Within CCSD(T)-corrected RPA+rSE//r²SCAN+rVV10, SiMe3(NMe2) adsorbed on amorphous SiO2 with 4.1 Si-CH3 per nm² (coverage 0.69 per nm², intact) (remark: not checked against measurements; one small patch, and a learned potential made the glass) is found to have an adsorption energy, negative when adsorption is favourable of -0.54 eV.
Within RPA+rSE@PBEsol//r²SCAN+rVV10, RuCp2 adsorbed on amorphous HfO2 with 6.7 OH per nm² (coverage 0.84 per nm², intact) (remark: not checked against measurements; one small patch, and a learned potential made the glass) is found to have an adsorption energy, negative when adsorption is favourable of -1.01 eV.
Within RPBE-D3//r²SCAN+rVV10, ZrCp(NMe2)3 adsorbed on Si(100)-(2×1), with one NH2 and one H on each dimer, and every NH2 on the same side of the row (non-dissociative adsorption, θ = 0.85 nm⁻²) (remark: not checked against measurements) is found to have an adsorption energy, negative when adsorption is favourable of -0.73 eV.
Zr(NMe2)4 adsorbed on bare TiN(100) (coverage 0.86 per nm², intact) was studied in r²SCAN+rVV10 (remark: this method missed its lab check), where its adsorption energy, negative when adsorption is favourable equals -3.18 eV.
adsorbed AlI on Al-terminated θ-CuAl2(001) was studied in optB88-vdW//rev-vdW-DF2 (remark: the same calculation in rev-vdW-DF2 missed its lab check), where its surface binding energy of the adsorbate, Eb (negative if bound) equals -1.86 eV and its E_f [reference phases: Al(s), HI(g), H2(g)] equals -1.54 eV.
Within optB88-vdW//rev-vdW-DF2, Ru(EtCp)2 adsorbed on Ru(0001) precovered with 7.5 O per nm² (slab cell with a surface area of 1.59 nm²) (remark: the same calculation in rev-vdW-DF2 missed its lab check on clean surfaces) is found to have a surface binding energy of the adsorbate, Eb (negative if bound) of -1.41 eV and an E_ads − E_ads(clean surface), positive if weaker of 0.04 eV.
Al/Rh-terminated RhAl(110) with adsorbed Al(C2H5)2Cl was studied in optB88-vdW//rev-vdW-DF2 (remark: the same calculation in rev-vdW-DF2 missed its lab check), where its surface binding energy of the adsorbate, Eb (negative if bound) equals -1.77 eV and its formation energy relative to Al(s), CH4(g), HCl(g) and H2(g) equals -0.27 eV.
atomic Cl adsorbed on hydroxylated tetragonal SrTiO3(001), SrO-ended, with 3.3 OH that bridge two Sr and 3.3 lattice OH per nm² (adsorbate density 0.83 nm^-2) was studied in RPBE-D3//r²SCAN+rVV10 (remark: not checked against measurements; the real surface's reconstruction is left out; the surface is metastable, as it has a lower form; a bond of the surface opens), where its adsorption energy, negative when adsorption is favourable equals -1.70 eV and its Ead referenced to 0.5 Cl2 equals -0.41 eV.
adsorption system of F2 on hydroxylated TiO2(001) (anatase), 4.7 terminal OH nm^-2 (non-dissociative adsorption, θ = 0.78 nm⁻²) was studied in HSE06-D3//r²SCAN+rVV10 (remark: not checked against measurements; the real surface's reconstruction is left out; at best metastable, as a reacted form is lower in r2SCAN+rVV10), where its adsorption energy, negative when adsorption is favourable equals 0.05 eV.
Within optB88-vdW//rev-vdW-DF2, N2H4 adsorbed on (110)-oriented Mo precovered with ethylbenzene at 1.1 × 10¹⁴ molecules/cm² (1.75 nm² cell, PhEt: ethylbenzene) (remark: the same calculation in rev-vdW-DF2 missed its lab check on clean surfaces) is found to have a surface binding energy of the adsorbate, Eb (negative if bound) of -1.53 eV.
Within vdW-DF2, SiH2Cl2 adsorbed on the bare (110) facet of W (non-dissociative adsorption, θ = 0.88 nm⁻²) (remark: the same calculation in r2SCAN+rVV10 missed its lab check; at best metastable, as a reacted form is lower in r2SCAN+rVV10) is found to have an adsorption energy, negative when adsorption is favourable of -1.51 eV.
SiH4 adsorbed on Cu(100), with half a layer of Cl in fourfold hollows (c(2×2)) (coverage 0.99 per nm², intact) was studied in r²SCAN+rVV10 (remark: not checked against measurements), where its adsorption energy, negative when adsorption is favourable equals -0.17 eV.
CO adsorbed on bare amorphous InGaZnO4 (coverage 0.86 per nm², intact) was studied in ωB97M-V//r²SCAN+rVV10 (remark: not checked against measurements; one small patch, and a learned potential made the glass; a bond of the surface opens), where its adsorption energy, negative when adsorption is favourable equals -0.70 eV.
Within ωB97M-V//r²SCAN+rVV10, AlMe3 adsorbed on Ge(100)-(2×1), with one SH and one H on each dimer, and every SH on the same side of the row (coverage 0.78 per nm², intact) (remark: not checked against measurements; counts from the monomer, though the vapour can be largely dimers; at best metastable, as a reacted form is lower in r2SCAN+rVV10) is found to have an adsorption energy, negative when adsorption is favourable of -0.78 eV.
Cl2 adsorbed on hydroxylated monoclinic ZrO2(-111) with 4.5 × 10¹⁴ bridging OH per cm² (non-dissociative adsorption, θ = 0.75 nm⁻²) was studied in rev-vdW-DF2//r²SCAN+rVV10 (remark: not checked against measurements; at best metastable, as a reacted form is lower in r2SCAN+rVV10; a bond of the surface opens), where its adsorption energy, negative when adsorption is favourable equals -0.83 eV.
Within RPBE-D3//r²SCAN+rVV10, CO2 adsorbate on a fluorinated α-Al2O3(0001) slab, 15.3 bridging F atoms/nm² (non-dissociative adsorption, θ = 0.73 nm⁻²) (remark: not checked against measurements) is found to have an adsorption energy, negative when adsorption is favourable of -0.16 eV.